Sc2CrZr3N6 [P2/m] by r²SCAN → density 6.10 g/cm³, cohesive energy 6.61 eV/atom, states at Fermi level 0.214 per eV per atom